DFT results

Formula, Space group, System, Functional, Remark, Result
monoclinic HfO2, P21/c, "F on O's site next to In on Hf's site, in its lowest form at each charge", r2SCAN, not checked against measurements, "defect relaxation volume for q = 0 3.1 Å^3; slope of the defect formation energy versus biaxial strain in the (001) plane (tensile positive) for charge state 0 -51 meV/%; dE_f/dε (uniaxial stress ∥ [100], tensile ε > 0, q = 0) -23 meV/%"
alpha-Al₂O₃, -, "calcium-calcium pair (Ca_Al–Ca_Al), global-minimum configuration found for each charge state", HSE06, not checked against measurements, "defect relaxation volume for q = 0 25.3 Å^3; slope of the defect formation energy versus biaxial strain in the (001) plane (tensile positive) for charge state 0 -764 meV/%; dE_f/dε for uniaxial stress ∥ [100] (ε > 0 in tension, q = 0, min. over orientations) -329 meV/%; strain derivative of the defect formation energy for uniaxial stress along [100] (tensile strain positive), charge state 0, maximum over defect orientations -215 meV/%"